Simulation summary

PBEsol gives a freestanding sheet of WSeTe (+4.5% equibiaxial in-plane strain) a lowest q = 0 optical phonon frequency ν_opt (minus sign if imaginary) of 133.4 cm-1. r2SCAN+D3(BJ) gives Zn4SiGe3N8 in P1 (-1.2% uniaxial strain along [010]) an electron effective mass m* of 0.24 mₑ. When unstrained CdO (cubic, Fm-3m) is measured, the density is 8150 kg/m³, or 8.15 g/cm³ (298 K). PBE predicts that cadmium monoxide in Fm-3m (uniaxial strain ∥ [110]: -0.8%) has a calculated density of 7.816 g/cm³, an average nearest-neighbor distance of 2.385 Å, a distance from oxygen to the closest atom in its first coordination shell of 2.385 Å, a d_max from O to its first coordination shell of 2.399 Å and an average lateral strain of 0.276 %. HSE06@PBE gives YLuSi2O7 in C2 (biaxially strained by +1.6% in the (001) plane) a calculated Eg of 6.32 eV. HSE03 gives KTi2TaO6 in P4mm (10 GPa) (remark: not the ground state) a largest on-site spin moment of 1.240 μB. r2SCAN predicts that Zn2AsBr in R-3m has a density of states N(E) averaged over approximately EF ± 0.2 eV of 0.165 states/eV per atom and a mean Fermi speed of 7.002 10⁵ m/s. rSCAN predicts that HfZrN2 in P-6m2 (biaxially strained by -1% in the (0001) plane) (remark: doubtful) has a mean Fermi speed of 4.872 10⁵ m/s. PET-MAD-S 1.6 (machine-learned potential) gives ScTiN2 in Pmmn an enthalpy of formation of -2.12 eV per atom. PBE gives antiperovskite Fe3PdN a calculated Eg of 0.00 eV. PBEsol predicts that Cu4PtNi2Al in R-3m (3 GPa) has a volume of 11.7 A^3/atom. MACE-MPA-0+D3(BJ) (machine-learned potential) gives In4As3P in P-43m a volume of 28.0 A^3/atom. When WO2 (P21/c) is measured, the formation enthalpy is -570 kJ/mol, or -1.97 eV/atom (298 K). PBE gives rutile-type tungsten(IV) oxide an enthalpy of formation of -1.83 eV per atom. r2SCAN+D3(BJ) gives elemental gallium-I (remark: doubtful: it includes the strain energy of another functional's geometry) a ΔE (vs. I-43d phase) of -82.86 meV per atom. PBE+U gives Mn2Se3O8 in C2/c a largest on-site spin moment of 4.630 μB. r2SCAN gives Ga2B3N4As in R3m a density of states N(E) averaged over approximately EF ± 0.2 eV of 0.127 states/eV per atom. LDA predicts that Sn2MgS3 in P4/nmm has a calculated Eg of 0.42 eV.